DFT results

We ran DFT (PBE) on KBiZr2O6 (C2/m) and found that its hole mass (harmonic mean over directions) is 0.718 m_e.
When tetragonal NiAuSi4 (P4/mmm) (P = 6 GPa) is calculated with DFT (PBE), the volume is 15.1 Å³/atom.
We ran HSE06 hybrid DFT on cubic LiMn2Se4 (Fd-3m) and found that its largest spin moment on one atom is 3.999 μB.
We ran DFT (PBE) on rhombohedral WTi4C5 (R-3m) ([0001] axis strained uniaxially by +2.4%) and found that its calculated band gap is 0.00 eV.
When W2SSe3 (P3m1) (-1.5% uniaxial strain along [1-100]) is calculated with GFN1-xTB (tight binding), the volume is 18.1 Å³/atom.
We ran r2SCAN meta-GGA on a 2D form of tantalum(IV) selenide (+3% uniaxial strain along the shortest lattice vector, other dimensions fixed) and found that its work function is 5.55 eV.
We ran HSE06@PBE on Sr2SnZrO6 (Pmm2) and found that its calculated band gap is 4.37 eV.
We ran optB88-vdW on trigonal GeBi3SbSe7 (P3m1) (remark: doubtful: it includes the strain energy of another functional's geometry) and found that its formation energy is -0.34 eV/atom.